{"compound": "Ca6Ge8SbO24", "space_group": "P1", "method": "hybrid DFT (HSE06)", "formation energy [eV per atom]": -2.17}
{"compound": "cubic ScMg3", "space_group": "No. 221", "method": "DFT (r2SCAN)", "formation energy [eV per atom]": -0.03}
{"compound": "tetragonal AlTi15O32", "space_group": "No. 119", "method": "hybrid DFT (HSE06)", "formation energy [eV per atom]": -3.13}
{"compound": "tetragonal Cd2SiAs2Br2", "space_group": "No. 115", "method": "r²SCAN+rVV10", "formation energy [eV per atom]": -0.45}
{"compound": "rhombohedral Ba2Pt3O8", "space_group": "No. 166", "method": "DFT (r2SCAN)", "formation energy [eV per atom]": -1.42}
{"compound": "tetragonal Ir5Si4", "space_group": "No. 83", "method": "DFT (r2SCAN)", "formation energy [eV per atom]": -0.43}
{"compound": "cubic MnFe4Sb12", "space_group": "No. 204", "method": "DFT (r2SCAN)", "formation energy [eV per atom]": 0.10}
{"compound": "LiIr2O4", "space_group": "Fd-3m", "method": "DFT (r2SCAN)", "formation energy [eV per atom]": -1.03}
{"compound": "Sc2SiSb", "space_group": "Cmcm", "method": "DFT (PBEsol)", "formation energy [eV per atom]": -0.87}
{"compound": "orthorhombic Mo2N3", "space_group": "No. 63", "method": "DFT (PBEsol)", "formation energy [eV per atom]": -0.38}
{"compound": "GaClF2", "space_group": "P-1", "method": "HSE06+D3", "formation energy [eV per atom]": -2.27}
{"compound": "orthorhombic Mo16Ru19Ir18Zn27", "space_group": "No. 38", "method": "DFT (r2SCAN)", "formation energy [eV per atom]": -0.20}
{"compound": "Ba3V2O8", "space_group": "R-3m", "method": "DFT (r2SCAN)", "formation energy [eV per atom]": -3.16}
{"compound": "InIrTeS3", "space_group": "P3m1", "method": "r²SCAN+rVV10", "formation energy [eV per atom]": -0.36}
{"compound": "Na3Sr2Ca2In3O10", "space_group": "C2/m", "method": "DFT (r2SCAN)", "formation energy [eV per atom]": -2.35}
{"compound": "tetragonal SrSnF6", "space_group": "No. 84", "method": "rev-vdW-DF2", "formation energy [eV per atom]": -3.16}